DFT results

Compound, Space group, Case, Theory, Remark, Surface energy [J/m2], experiment
InLi₂SbSe₄, "I4̄m2, tetragonal", "(100) face, 8.4 Å slab", DFT (r2SCAN), -, 0.3, -
Hf-Rh-Pt-In compound HfRhPtIn, "I4̄m2, tetragonal", "(100) face, 4.2 Å slab", DFT (PBEsol), -, 1.7, -
HgZn4Te5, Imm2, "(100) surface, 6.5 Å film", DFT (LDA), doubtful: it includes the strain energy of another functional's geometry, 0.5, -
Ba-Mg-Ag compound BaMgAg, "Pnma, orthorhombic", "(001) face, 4.5 Å slab", rev-vdW-DF2, doubtful: it includes the strain energy of another functional's geometry, 0.6, -
As₂Ni₃Sb₂, "P2₁/c, monoclinic", "(010) face, 15.9 Å slab", PET-OMat-S (machine-learned potential), -, 0.7, -
HKNaP, "P3m1, trigonal", "(112̄0) face, 14.9 Å slab", MACE-MPA-0 (machine-learned potential), -, 0.3, -
Nb-Ir-In compound Nb₂Ir₂In, "P4/mbm, tetragonal", "(100) face, 11.5 Å slab", rev-vdW-DF2, doubtful: it includes the strain energy of another functional's geometry, 2.5, -
Y-Zn-Ga compound YZnGa₃, "I4mm, tetragonal", "(100) face, 6.2 Å slab", DFT (r2SCAN), -, 0.9, -
Nb2Ru3In, P4/mmm, "(110) surface, 6.7 Å film", vdW-DF-cx, doubtful: it includes the strain energy of another functional's geometry, 2.3, -
La-Pt-Pd-Ga compound LaPtPdGa₂, "P4/nmm, tetragonal", "(100) face, 8.6 Å slab", BLYP, doubtful: it includes the strain energy of another functional's geometry, 0.7, -
TaNbC (tantalum niobium carbide), "P3m1, trigonal", "(112̄0) face, 7.8 Å slab", DFT (r2SCAN), -, 3.4, -
SrH2PbO2Br2, Cm, "(010) surface, 4.0 Å film", DFT (PBEsol), -, 0.3, -
Sc2Se, Pnma, "(100) surface, 10.8 Å film", HSE12, doubtful: it includes the strain energy of another functional's geometry, 0.8, -
BaCrO₄ (barium chromium oxide), "Cmcm, orthorhombic", "(001) face, 7.9 Å slab", PET-MAD-S 1.6 (machine-learned potential), -, 0.3, -
MgSc5Ir4, P4/mmm, "(110) surface, 8.9 Å film", DFT (r2SCAN), -, 1.7, -
Rb2AgNiF6, Fm-3m, "(110) surface, 5.9 Å film", SevenNet-l3i5 (machine-learned potential), -, 0.5, -
K₂NiF₆ (potassium nickel fluoride), "Fm3̄m, cubic", "(111) face, 14.0 Å slab", r2SCAN+rVV10, -, 0.2, -
AsIn₅P₄, "I4̄, tetragonal", "(100) face, 18.7 Å slab", MS2, doubtful: it includes the strain energy of another functional's geometry, 0.9, -
RbKPtTe2, Imm2, "(100) surface, 10.0 Å film", optB86b-vdW, doubtful: it includes the strain energy of another functional's geometry, 0.8, -
Cs₄HITe, "I4mm, tetragonal", "(100) face, 5.6 Å slab", DFT (r2SCAN), -, 0.1, -
Pt, Fm-3m, "(311) surface, 7.1 Å film", hybrid DFT (HSE06), doubtful: it includes the strain energy of another functional's geometry, 1.9, Pt (Fm-3m): mean surface energy = 2.28 J/m² (solid at melting point)
Cd₄STe₄Zn, "R3m, rhombohedral", "(112̄0) face, 4.4 Å slab", DFT (r2SCAN), -, 0.2, -
NNi₂Si₂Sr, "I4/mmm, tetragonal", "(100) face, 5.7 Å slab", DFT (PBEsol), -, 1.6, -
Sc-Ta-Co-Bi compound ScTaCo₂Bi₂, "Pmn2₁, orthorhombic", "(100) face, 8.6 Å slab", DFT (PBEsol), -, 1.6, -
IrB (iridium boride), "P6̄m2, hexagonal", "(112̄0) face, 10.6 Å slab", r2SCAN+SOC, -, 2.3, -
K₂NaNbSe₄ (potassium sodium niobium selenide), "I4̄2m, tetragonal", "(100) face, 8.0 Å slab", hybrid DFT (HSE06), "doubtful: the cells may differ in a second way, such as a distortion that only some of them made, so their differences needn't come from the stated change", 0.2, -
MgAgF₄ (magnesium silver fluoride), "P2₁/c, monoclinic", "(001) face, 13.5 Å slab", DFT (LDA), doubtful: it includes the strain energy of another functional's geometry, 0.7, -
La₂STe₂, "Cmc2₁, orthorhombic", "(100) face, 9.0 Å slab", hybrid DFT (HSE06), -, 0.6, -
TiNi2Ga, P4/mmm, "(110) surface, 8.5 Å film", HSE12+SOC, doubtful: it includes the strain energy of another functional's geometry, 1.5, -
La₃CoGa₃Ge₂ (lanthanum cobalt gallium germanide), "P6̄2m, hexagonal", "(101̄0) face, 6.2 Å slab", DFT (PBEsol), -, 1.0, -
Y-Rh-Sn compound Y₂RhSn, "P2₁/m, monoclinic", "(100) face, 5.8 Å slab", HISS, doubtful: it includes the strain energy of another functional's geometry, 1.1, -
Y4RhNi, C2/c, "(001) surface, 10.1 Å film", SOGGA, doubtful: it includes the strain energy of another functional's geometry, 1.2, -